r2SCAN run on HfAuIn [F-43m] (remark: without LO-TO splitting) finished: highest-frequency Γ mode without LO–TO splitting = 162 cm^-1
PBEsol run on Al3Ga2N3As2 [Imm2] (remark: without LO-TO splitting) finished: highest-frequency Γ mode without LO–TO splitting = 625 cm^-1
r2SCAN run on Si2CGe [P-4m2], -1% uniaxial strain along [100] (remark: without LO-TO splitting) finished: highest-frequency Γ mode without LO–TO splitting = 668 cm^-1
PBEsol run on VAu3Se4 [P-43m], +0.75% biaxial strain in the (110) plane (remark: without LO-TO splitting) finished: highest-frequency Γ mode without LO–TO splitting = 284 cm^-1
PET-OMat-S (machine-learned potential) run on Pb5SSe3Te [R3m] (remark: without LO-TO splitting) finished: highest-frequency Γ mode without LO–TO splitting = 191 cm^-1
PBEsol run on Al6CuAg [P4/mmm] (remark: without LO-TO splitting) finished: highest-frequency Γ mode without LO–TO splitting = 319 cm^-1
PBEsol run on AlTi2SiGe [Imm2] (remark: without LO-TO splitting) finished: highest-frequency Γ mode without LO–TO splitting = 455 cm^-1
r2SCAN run on InSrClBr2 [P21/m], -2.4% biaxial strain in the (001) plane (remark: without LO-TO splitting) finished: highest-frequency Γ mode without LO–TO splitting = 195 cm^-1
PET-OMat-S (machine-learned potential) run on TlRb2I3 [Immm], +1.5% biaxial strain in the (001) plane (remark: without LO-TO splitting) finished: highest-frequency Γ mode without LO–TO splitting = 68 cm^-1
PET-OMAD-S (machine-learned potential) run on Ga3In2P2As3 [R3m] (remark: without LO-TO splitting) finished: highest-frequency Γ mode without LO–TO splitting = 350 cm^-1
PBEsol run on WBaSe4 [I41/a] (remark: without LO-TO splitting) finished: highest-frequency Γ mode without LO–TO splitting = 317 cm^-1
PBEsol run on B2NAs [P-4m2], at 7.5 GPa (remark: without LO-TO splitting) finished: highest-frequency Γ mode without LO–TO splitting = 858 cm^-1
PBEsol run on Bi2S3 [R-3c] (remark: without LO-TO splitting) finished: highest-frequency Γ mode without LO–TO splitting = 284 cm^-1
PET-OMat-S (machine-learned potential) run on Pd3CaB [P4mm] (remark: without LO-TO splitting) finished: highest-frequency Γ mode without LO–TO splitting = 472 cm^-1
PBEsol run on Ti2V3Fe [R-3m] (remark: without LO-TO splitting) finished: highest-frequency Γ mode without LO–TO splitting = 403 cm^-1
rVV10 run on CoFBr [P21/m], on the lattice of CoFCl (remark: without LO-TO splitting) finished: highest-frequency Γ mode without LO–TO splitting = 345 cm^-1
GFN1-xTB (tight binding) run on CdPb5Se3Te3 [P3m1] (remark: without LO-TO splitting) finished: highest-frequency Γ mode without LO–TO splitting = 184 cm^-1
PBEsol run on MoNbTa2P4 [Pmm2] (remark: without LO-TO splitting) finished: highest-frequency Γ mode without LO–TO splitting = 411 cm^-1
PBEsol run on CdAuKS2 [P2/c] (remark: without LO-TO splitting) finished: highest-frequency Γ mode without LO–TO splitting = 341 cm^-1
r2SCAN run on LuIn2GaO6 [P-6m2] (remark: without LO-TO splitting) finished: highest-frequency Γ mode without LO–TO splitting = 689 cm^-1
PET-OMAD-S (machine-learned potential) run on WSi3C4 [Amm2] (remark: without LO-TO splitting) finished: highest-frequency Γ mode without LO–TO splitting = 810 cm^-1
r2SCAN run on MgCdSSe [R3m], -0.75% biaxial strain in the (0001) plane (remark: without LO-TO splitting) finished: highest-frequency Γ mode without LO–TO splitting = 368 cm^-1
PBEsol run on LuBaO6Br [P312], on the lattice of BaLuO6I (remark: without LO-TO splitting) finished: highest-frequency Γ mode without LO–TO splitting = 588 cm^-1
r2SCAN run on In4GaAs3Sb2 [R3m] (remark: without LO-TO splitting) finished: highest-frequency Γ mode without LO–TO splitting = 222 cm^-1